Calculated properties

r2SCAN+rVV10 run on tetragonal AgInSe2 finished: relative energy of the α-NaFeO2-type phase = 23 meV/atom